With r2SCAN+rVV10, we obtain for Pbca Hf0.5Zr0.5O2 doped with 6.25% Si on the cation sublattice plus 3.12% uncompensated vacancies on the O sublattice (σ = 0, single SQS configuration, Hf15Zr15Si2O62) an average QTAIM atomic charge of Si of 2.55 e, an average QTAIM atomic charge of Hf of 2.73 e, an average QTAIM atomic charge of Zr of 2.60 e and an average QTAIM atomic charge of O of -1.37 e.

With r2SCAN-D4//ωB97X-D3(BJ), we obtain for the gas-phase ion-pair formation e⁻ + MoOCl(OH) → MoCl(OH)⁺ + O⁻ + e⁻ (remark: not checked against measurements) a minimum energy thermochemically required for the reaction at 0 K of 13.12 eV.

Calculations on the reaction SiH4* → SiH3* + H* on Ru(10-11) with harmonic transition-state theory on rev-vdW-DF2 (remark: this method missed its lab check on barriers; a stray imaginary mode, so a lower structure may lie near; it probably has a faster way to split; no saddle was found on the path; further bonds break past the saddle) yield a 300 °C reverse rate constant per site at unit coverages, log10(k/s⁻¹) of 5.2 and a log10 of the probability of reaction per surface impingement from the gas at 300 °C of 0.0.

Calculations on a free-standing ZrO2 slab (parent phase: tetragonal P42/nmc, orientation: (100), cation layers: 8) (indices based on a 3.6 × 3.6 × 5.2 Å unit cell, F substituted for 3 O per 37 Å² on each face, 2 F per O removed) with r2SCAN+rVV10 (remark: not checked against measurements; it may have no barrier to the lower form; only metastable) yield a cation layer 7 effective coordination number (layers numbered from the higher-vacuum-level side) of 6.9 and a cation layer 8 effective coordination number (layers numbered from the higher-vacuum-level side) of 5.8.

With HSE06 on r2SCAN+rVV10 geometries, we obtain for antipolar Pbca-HfO2 with 3.12% of the host cations replaced by titanium (σ = 0, single SQS configuration, Hf31TiO64) (remark: not checked against measurements) a theoretical band-gap energy (counting any defect levels) of 4.76 eV.

With HSE06, we obtain for Ga on Si's site next to N on O's site in alpha-quartz SiO2 [P3221] (charge -1, spin 1/2, about C1 symmetry, nucleus: Ga with 3 O at 1.81 Å and 1 N at 1.87 Å, part of the defect, 1.87 Å from the atom with the most spin) a nuclear quadrupole coupling constant (NQCC) of gallium-69 of -14.5 MHz, a η of 0.51, a Voronoi spin population of the atom of 0.003 electrons, a PAW-sphere s spin population of the atom of -0.007 electrons, a local p-channel spin population (PAW-sphere projection) of -0.008 electrons and a d-projected spin magnetization within the atom's PAW sphere of 0.010 electrons.

Calculations on a Ga atom (neighbours O at 1.83, 1.83, 1.84, 1.96 and 2.25 Å; nearest metal In at 2.95 Å; 3.95 Å from the defect) at interstitial H (charge 0; as H on metal; nearest metals In at 1.9 Å, Ga at 2.3 Å, In at 2.5 Å, Ga at 2.9 Å and In at 3.1 Å) in amorphous In-Ga-O with In:Ga = 1:1 with LAK on r2SCAN geometries (remark: a learned potential made the glass; the structure isn't a minimum in HSE06; this form is never the stable one in HSE06) yield an integrated s spin density within the atom's PAW sphere of -0.002 electrons, a l = 1 projected spin population in the atom's PAW augmentation sphere of 0.001 electrons and a d spin density integrated over the atom's PAW sphere of 0.003 electrons.

Calculations on the aqueous-phase peracetic acid oxidation of the Ge-Si bond in a GeHF2-SiH3 cluster representing SiGe (stepwise oxidative pathway, 1 M etchant, 3 added explicit waters) with PBE0-D3(BJ)/SMD//B3LYP-D4 (remark: this method missed its lab check; in ωB97M-V/SMD it lies below a neighboring minimum, so is no barrier from that side) yield an activation free energy ΔG‡ from the isolated reactants to TS1 at 25 °C (H transfer with formation of the Si-O bond) of 64.4 kJ mol⁻¹.

Calculations on a Ga atom (bonded to 4 O; 3.09 Å from the defect) at an O vacancy (charge 0; the missing O was bonded to 1 Ga and 2 Zn; nearest metals Ga at 1.4 Å, Zn at 1.6 Å, Zn at 2.2 Å, Ga at 3.1 Å and Ga at 3.5 Å) in amorphous Ga-Zn-O with Ga:Zn = 1:1 with r2SCAN (remark: such values missed their lab check; a learned potential made the glass) yield a ⁷¹Ga quadrupole coupling constant (C_Q) of 17.2 MHz and a quadrupole asymmetry parameter η of 0.29.

With transition-state theory on HSE06-D3(BJ)//r2SCAN+rVV10, we obtain for the reaction GeH2(g) + H* → GeH3* (insertion in a surface bond) at a surface Si atom on H-covered Si(110) (surface supercell of 1.25 nm²) (remark: not checked against measurements) a log10 k (s⁻¹) for barrier crossing from the adsorbed state, 400 °C of 11.4, a log10 k (s⁻¹) for barrier crossing from the adsorbed state, 600 °C of 11.7, a log10 k (s⁻¹) for barrier crossing from the adsorbed state, 800 °C of 11.9 and a log10 k (s⁻¹) for barrier crossing from the adsorbed state, 1000 °C of 12.1.

Calculations on the transition state of the gas-phase protolysis Ni(CH2CHCH2)Cp + CH3OH → Ni(CH2CHCH2)(CH3O) + CpH (on the singlet potential energy surface) with ωB97X-D3(BJ) yield a forming H–C bond length of 1.26 angstrom and a Mayer bond order of the developing hydrogen–carbon bond of 0.61.

With HSE06 on r2SCAN geometries, we obtain for a Zn atom (bonded to 4 O; 3.27 Å from the defect) at interstitial H (charge +1; as a hydroxyl; nearest metals Zn at 2.6 Å, In at 2.8 Å, Zn at 2.8 Å, In at 2.9 Å and Ga at 3.0 Å) in amorphous In-Ga-Zn-O (In:Ga:Zn = 5:1:3) (remark: such values missed their lab check; a learned potential made the glass; includes a lasting rearrangement of the glass) a C_Q(⁶⁷Zn) of 29.1 MHz.

Calculations on the aqueous equilibrium [Ni(H2O)6]²⁺ + NCS⁻ ⇌ [Ni(NCS)(H2O)5]⁺ + H2O (ligand, in any protonation state: thiocyanate) with LC-ωPBE-D3(BJ)/SMD//B3LYP-D4 with no outer waters (remark: the same calculation in ωB97M-V/SMD missed its lab check; the method's mean absolute error on like measurements is 8.8 log units) yield a binding constant expressed as log10 K at 25 °C of 8.0.

With r2SCAN+rVV10, we obtain for trimethoxy(propyl)silane adsorbed on bare TiN(100) (1.16 nm² cell) (remark: crowded by its periodic images) a shortest Si–N distance between the molecule and the surface (Si in the molecule, N in the surface) of 1.77 angstrom, a shortest O–Ti distance between the molecule and the surface (O in the molecule, Ti in the surface) of 2.07 angstrom, an adsorption-induced elongation of the molecule's longest-stretched Si-O bond of 12 % and a net Bader charge on the adsorbed molecule of -0.02 e.

With binary-encounter-Bethe (BEB) theory on Hartree-Fock orbitals with an ωB97M-V threshold, we obtain for gaseous InMe3(SMe2) (name: (dimethyl sulfide)trimethylindium) (remark: not checked against measurements) a 10 eV total electron ionisation (EI) cross-section of 0.604 Å², a 12 eV total electron ionisation (EI) cross-section of 1.66 Å², a 15 eV total electron ionisation (EI) cross-section of 3.80 Å², a 20 eV total electron ionisation (EI) cross-section of 8.86 Å², a 30 eV total electron ionisation (EI) cross-section of 16.0 Å² and a 50 eV total electron ionisation (EI) cross-section of 21.8 Å².

With RPBE, we obtain for Ir substituting for Ni (Ir_Ni) in β-AlNi (remark: not checked against measurements) a relaxation volume of 4.1 Å^3, a slope of the defect formation energy versus biaxial strain in the (001) plane (tensile positive) of -26 meV/% and a formation energy change per unit tensile strain under [100] uniaxial stress of -8 meV/%.

Calculations on P42/nmc tetragonal Hf0.5Zr0.5O2, Y on 6.25% of cation sites, compensating O vacancies on 1.56% of O sites (on a (001) polar-phase template at -1% epitaxial strain, in its own energetically favored orientation, one Hf15Zr15Y2O63 quasirandom configuration) with r2SCAN+rVV10 yield an average QTAIM atomic charge of Y of 2.26 e, an average QTAIM atomic charge of Hf of 2.73 e, an average QTAIM atomic charge of Zr of 2.70 e and an average QTAIM atomic charge of O of -1.36 e.

With r2SCAN, we obtain for P on Ga's site in zinc-blende GaAs [F-43m] (charge +2) a separation between the phosphorus atom and each of its 4 nearest arsenic atoms of 2.39 angstrom and a k_stretch(P–As) for the 4 nearest As atoms of 4.6 eV/Å².

With r2SCAN-D4//ωB97X-D3(BJ), we obtain for the gas-phase dissociative electron attachment e⁻ + TaO(OMe)2 → Ta(OMe)2⁻ + O (remark: not checked against measurements; a ground state's spin is unsure) a minimum energy thermochemically required for the reaction at 0 K of 7.74 eV.

Calculations on F occupying the oxygen site in underdense a-InGaZnO4 (ρ = 5.24 g cm⁻³) (O site, original bond lengths 1.87 Å (Ga), 2.11 Å (In), 2.15 Å (In), Fermi energy at the CBM, relative to ½F2 and ½O2) with HSE06 (relaxed in HSE06) (remark: a learned potential made the glass; not checked against measurements; one site in one model) yield an energy required to form the defect in charge state +1 of -0.41 eV and an energy required to form the defect in charge state -1 of 0.76 eV.

With r2SCAN, we obtain for Mn on Ga's site next to a vacancy of Ga in wurtzite GaN [P63mc] (net spin 4 μB at charge +1 and 5 μB at charge 0) (remark: the spin is unsure; a lower electronic state was found; such values missed their lab check) a full width at half maximum of the emission band at 0 K for electron capture at charge +1 of 0.48 eV.

Calculations on MeSH adsorbed on diamond(100)-(2×1), with one H on each dimer atom (adsorbed without dissociation, 0.99/nm²) with rev-vdW-DF2//r2SCAN+rVV10 (remark: not checked against measurements) yield an adsorption energy (negative if bound) of -0.21 eV.

With r2SCAN+rVV10, we obtain for a single Ne atom on freestanding pristine 1L h-BN (at the penetration transition state) (remark: bonds of the sheet break open) a total magnetic moment μ_tot (spin contribution) of 0.00 Bohr magnetons.

With rev-vdW-DF2 on r2SCAN+rVV10 geometries, we obtain for the reaction Si-O + H2 → Si-H + H-O of one molecule with one Si-O bond in organosilicate glass (SiCOH) with CH2 as a quarter of its bridges (modelled as Si32C16O48H32) (at one 1.63 Å bond picked for a low transition state, with the attacked Si bonded to 3 O and 1 C, and the leaving O to 2 Si at an angle of 127° to the bond) (remark: the same calculation in r2SCAN+rVV10 missed its lab check on reaction energies; the glass is a bond-switching model) a reaction energy relative to the gas-phase molecule and the pristine glass (negative = exothermic) of 1.60 eV.

With harmonic transition-state theory on RPBE//rev-vdW-DF2, we obtain for the H-transfer step HCOOH(ad) + hfac(ad) → HCOO(ad) + hfacH(ad) on the (211) facet of Rh (Hhfac: hexafluoroacetylacetone (enol), hfac: hexafluoroacetylacetonate) a log10 of the forward rate constant in site⁻¹ s⁻¹ at 200 °C and unit coverages of 13.0, a log10 of the forward rate constant in site⁻¹ s⁻¹ at 300 °C and unit coverages of 13.1, a log10 of the forward rate constant in site⁻¹ s⁻¹ at 400 °C and unit coverages of 13.1 and a 300 °C reverse rate constant per site at unit coverages, log10(k/s⁻¹) of 5.4.

With r2SCAN+rVV10//rev-vdW-DF2, we obtain for loss of one H atom from adsorbed CH3CH2CH2CH3 to the surface, forming CH3CH2CH2CH2* and H*, on Si-terminated TiSi2 (C54) (111) (remark: the same calculation in rev-vdW-DF2 missed its lab check) a forward activation barrier from the adsorbed reactant of 1.49 eV and a transition-state energy referenced to the vapour-phase reactant of 1.12 eV.

With r2SCAN+rVV10, we obtain for HfCl4 adsorbate on 4H-SiC(0001) with a complete Si–H termination layer (adsorbed without dissociation, 1.02/nm²) a shortest nonbonded Hf···H distance between adsorbate Hf and surface H of 3.38 angstrom and a largest change in hafnium-chlorine bond length on adsorption of 0.003 angstrom.

Calculations on an O atom (bonded to 2 Al at 1.82 to 1.90 Å and 2 Ga at 2.15 to 2.22 Å; 1.2 Å into the amorphous Al2O3 from the interface) in a stack of amorphous Al2O3 layer on beta-Ga2O3(-201) with PBEsol ΔSCF on HSE06 geometries (remark: atoms' shifts narrowly missed their lab check; one small model of the interface; the glass has partly ordered; includes this model's interface dipole) yield an O 1s XPS chemical shift from the mean line in the interior of the β-Ga2O3 layer of 0.30 eV, an initial-state part of the O 1s shift (relative to the mean line inside the β-Ga2O3) of -0.07 eV and a final-state (screening) part of the O 1s shift (relative to the mean line inside the β-Ga2O3) of 0.37 eV.

Calculations on a free-standing (101) film of 3 cation layers cut from anatase (I41/amd) TiO2 (bare) with PBEsol on r2SCAN+rVV10 geometries (remark: not checked against measurements; these methods wrongly put other TiO2 phases below rutile) yield a relative energy with respect to the bulk rutile phase (P42/mnm) of 164.1 meV per cation and a parent-crystal energy referenced to the bulk P42/mnm rutile phase of -63.4 meV per cation.

With r2SCAN + spin-orbit coupling + Boltzmann transport with a constant mean free path, we obtain for K2SnBi [Pbcm] (r2SCAN structure, axes c < a < b) (remark: the same calculation in r2SCAN missed its lab check; without dispersion, so weakly bound layers or chains may lie too far apart; a component's sign depends on the scattering that is assumed; so anisotropic that a polycrystal's value can lie far from the mean) a low-field Hall coefficient R0 for H ∥ a at T = 295 K of -27.1 ×10⁻¹⁰ m³/C, a weak-field ordinary Hall coefficient at 295 K with the magnetic field along the b axis of 19.8 ×10⁻¹⁰ m³/C, an ordinary Hall coefficient R0 in the low-field limit (T = 295 K, H ∥ c, negative for electrons) of -582 ×10⁻¹⁰ m³/C and a low-field ordinary Hall constant at 295 K, averaged over field directions (positive if hole-like) of -196 ×10⁻¹⁰ m³/C.

With RPBE ΔSCF on r2SCAN+rVV10 geometries, we obtain for a surface Ru atom (bonded to 6 Al and 4 Ru, and to N of the adsorbate; 0.2 Å above the adsorbate-free surface's top heavy atom) beside reacted SiMe3(NHSiMe3) (split into C5H16NSi2 (on Ru) and CH3 (on Ru)) on bare RuAl(110) (coverage 1.00 per nm²) (remark: its lab check passed, but had no case like this; other products may be lower) a binding energy offset of the ruthenium 3d5/2 photoemission peak from the substrate's own peak of 0.22 eV.

Calculations on the reaction AlH(CH3)* → Al(CH3)* + H* on Al-terminated Al3Ta(110) with harmonic transition-state theory on optB88-vdW//rev-vdW-DF2 (remark: the same calculation in rev-vdW-DF2 missed its lab check on barriers) yield a log10 k_fwd (s⁻¹) at 200 °C of 6.7, a log10 k_fwd (s⁻¹) at 300 °C of 8.0 and a log10 k_fwd (s⁻¹) at 400 °C of 8.9.